Calculated properties

Task: estimate the r2SCAN result for a film, in (110) orientation, of MgTaPt₂ (about 12 Å thick, with In for the outermost Mg).
Answer: work function Φ 4.65 eV

Task: estimate the PBEsol result for the (11-20) surface of Mo4InGeC2 (space group P-6m2) (7.8 Å film).
Answer: E_surf 2.32 J/m2

Q: What does r2SCAN give for a (100)-oriented TiPtNiZn surface (space group I4̄m2) (5.7 Å film)?
A: The nearest-neighbor distance averaged over all atoms is 2.550 Å, the extent of the slab's atomic coordinates along the surface normal is 4.212 Å and the shortest interatomic distance d_min is 2.461 Å.

Task: estimate the r2SCAN result for ordered Hg₀.₄Mg₀.₆Se₀.₆Te₀.₄ (space group Cm).
Answer: heat of formation -0.85 eV/atom

Q: What does r2SCAN give for a (100)-oriented Na₂PtS₂ surface (space group Cmc2₁) (3.6 Å film)?
A: The E_vac − E_CBM is 2.83 eV.

Task: estimate the PBEsol result for a neutral In-on-Ag antisite (6-fold site) in Sr3Ag8In3 (space group C2/m) (28-atom cell).
Answer: DOS near EF (about ±0.4 eV) 0.441 states/eV per atom

Q: What does HISS give for Cd substituting for Al (site 1 of 2) in Ga3AlN3As (space group Cm) (1 in 4)?
A: The DOS near EF (about ±0.4 eV) is 0.041 states/eV per atom.

Q: What does PBEsol give for a film, in (001) orientation, of Ba₄PbAt₄ (about 11 Å thick (on the ordered crystal's own axes), with Br for the outermost At)?
A: The theoretical bandgap is 0.47 eV.

Task: estimate the r2SCAN result for Bi substituting for Pd in PdSnF6 (space group P-31c) (16.7% Bi) (remark: doubtful: the average over energy may be far from the value at the Fermi level itself, and can even change the other way).
Answer: DOS near EF (about ±0.4 eV) 0.481 states/eV per atom

Task: estimate the r2SCAN result for a (110)-oriented TiNb₂As surface (space group I4̄) (14.4 Å film).
Answer: work function Φ 3.47 eV

Q: What does HSE06 give for ordered Hf₀.₅Ti₀.₅GeO₄ (space group Imm2)?
A: The theoretical widest gap in the density of states around EF is 3.466 eV and the theoretical HOMO-LUMO gap is 3.466 eV.

Q: What does PET-MAD-S 1.6 (machine-learned potential) give for Sc₂RuPd (space group P4/mmm)?
A: The bulk modulus K is 111 GPa.

Q: What does r2SCAN give for a (010)-oriented In₂Ga₃N₃As₂ surface (space group Cm) (7.2 Å film)?
A: The E_surf is 0.65 J/m2.

Q: What does BLYP give for the V_{N} (q = 0) defect (site 2 of 4) in ordered Ga₁.₅Al₀.₅NSb (space group P1) (32-atom cell, from the pure elements) (remark: doubtful: it includes the strain energy of another functional's geometry)?
A: The energy of formation is 1.34 eV.

Q: What does r²SCAN+SOC give for the In_{Ag} (q = 0) defect in AgIn₂ (space group Fm3̄m) (24-atom cell) (remark: doubtful)?
A: The DOS near EF (about ±0.4 eV) is 0.369 states/eV per atom.

Task: estimate the LDA result for a 2D sheet of Lu₂SnCl₂ (space group P3̄m1) (2 layers).
Answer: energy of cleavage 0.13 J/m2

Q: What does PBEsol give for the V_{Pt} (q = 0) defect in Rh₃PtGa₂ (space group P2/m) (24-atom cell, from the pure elements)?
A: The energy of formation is 1.92 eV.

Q: What does PBEsol give for a (001)-oriented TiPt surface (space group Pnma) (10.9 Å film)?
A: The E_surf is 2.19 J/m2.

Q: What does LDA give for a (010)-oriented HfSnSe₂Te₂ surface (space group C2/m) (7.7 Å film) (remark: doubtful: it includes the strain energy of another functional's geometry)?
A: The E_surf is 0.64 J/m2.

Task: estimate the PET-OMAD-S (machine-learned potential) result for the S_{N} defect (next to 4 In) in In₂AlNP₂ (space group P1) (1 in 4).
Answer: substitution energy E_sub -1.54 eV

Q: What does HSE06 give for SrPbGeSe₄ (space group Ama2) (remark: doubtful: it includes the strain energy of another functional's geometry)?
A: The energy relative to the composition-weighted average of Sr₂GeSe₄ and Pb₂GeSe₄ in their Ama2 forms is -14.59 meV/atom.

Q: What does r²SCAN+SOC give for the Vac_{V} (q = 0) defect (10-fold site) in TiV₂WSi₈ (space group P2) (36-atom cell)?
A: The DOS near EF (about ±0.4 eV) is 0.359 states/eV per atom.

Q: What does LDA give for LiH₃SO (space group C2/m) (remark: doubtful: it includes the strain energy of another functional's geometry)?
A: The energy relative to the composition-weighted average of LiH₃O₂ and LiH₃S₂ in their C2/m forms is 73.49 meV/atom.

Q: What does PET-OMat-S (machine-learned potential) give for Ta₂Nb₂V₃C₇ (space group R3̄m)?
A: The Voigt–Reuss–Hill shear modulus is 178.9 GPa, the isotropic Young's modulus in the Voigt–Reuss–Hill (VRH) scheme is 444.3 GPa, the C11 is 518.0 GPa, the C12 is 166.9 GPa, the C13 is 181.9 GPa and the C33 is 485.8 GPa.

Task: estimate the r2SCAN result for a (001)-oriented KTlCl₄ surface (space group I4₁/a) (7.5 Å film).
Answer: E_surf 0.11 J/m2

Task: estimate the rVV10 result for TaW2MoSe8 (space group Cm).
Answer: DOS near EF (about ±0.4 eV) 0.310 states/eV per atom

Task: estimate the mTASK result for a (001)-oriented K₂Pd₃Te₄ surface (space group Fmmm) (13.5 Å film).
Answer: E_vac − E_CBM 2.18 eV

Task: estimate the PET-OMat-S (machine-learned potential) result for ordered Cd₀.₈Zn₀.₂Se₀.₈S₀.₂ (space group P1).
Answer: transverse elastic wave velocity in the polycrystal 1.868 km s⁻¹ and Debye characteristic temperature from elastic data 206.1 K

Task: estimate the HSE06 result for the Tl_{Hg} defect in ordered Cd₀.₅Hg₀.₅Te (space group P3m1) (1 in 9) (remark: doubtful: it includes the strain energy of another functional's geometry).
Answer: substitution energy E_sub 0.61 eV

Q: What does HSE06 give for K2CuIrH6 (space group P-3m1)?
A: The heat of formation is -0.38 eV/atom.

Q: What does r2SCAN give for VSn₂ (space group P6₄22)?
A: The DOS near EF (about ±0.2 eV) is 0.240 states/eV per atom, the spin polarization ratio near the Fermi energy is -88.63 % and the largest atomic spin magnetic moment is 1.248 Bohr magnetons.

Q: What does HSE06+D3(BJ) give for the V_{Ga} (q = 0) defect (next to 1 In and 3 Se) in ordered In₀.₅Ga₀.₅Se₀.₅Te₀.₅ (space group R3m) (32-atom cell) (remark: doubtful)?
A: The net magnetic moment of the simulation cell (spin only) is 1 Bohr magnetons and the largest atomic spin magnetic moment is 0.088 Bohr magnetons.